[r2SCAN+rVV10] parallel-stacked bilayer PtS2 in the AbC BcA configuration, bottom-up stacking notation, uppercase anions (remark: not checked against measurements): calculated band gap = 1.4 eV